DFT results

With ωB97X-D3(BJ), we obtain for gaseous TeO(OH)⁺ (singlet, cation of: hydroxooxotellurium) a distance from the Te centre to the nearest ligand O atom of 1.740 Å, a center-to-ligand d$_{max}$(Te–O) of 1.857 Å and an O-Te-O bond angle of 105 °.